First-principles data

We ran PET-OMat-S (machine-learned potential) on Sb2S2Te (space group C2/m, #12) (remark: doubtful: it includes the strain energy of another functional's geometry) and found that its energy relative to the R-3m structure is -9.49 meV/atom.
When BSe (space group P-3m1, #164) is calculated with r²SCAN+rVV10, the energy relative to the R-3m structure is 3.12 meV/atom.
When AuScS2 (space group P3m1, #156) is calculated with AM05, the energy relative to the R-3m structure is 125.6 meV/atom.
We ran HSE06+D3(BJ) on AlAuS2 (space group Ibam, #72) (remark: doubtful: it includes the strain energy of another functional's geometry) and found that its energy relative to the R-3m structure is 81.45 meV/atom.